Q: What does r2SCAN+rVV10 with HSE06 band edges give for the Pt(111)/single-layer MoS$_{2}$ junction (remark: this method failed a lab check: a barrier's change between two contacts, against spectra)?
A: The electron injection barrier is 0.896 eV and the hole injection barrier is 1.18 eV.